DFT results

ordered Ta0.25Nb0.75P (P2_1/m), at 3 GPa by r2SCAN meta-GGA → cell parameter a 7.235 Å, b lattice parameter 4.925 Å, cell parameter along the c axis 8.145 Å, D_calc 7.482 g cm⁻³, avg. NN distance r_NN 2.412 Å, avg. NN distance at the P site (6 neighbors) 2.557 Å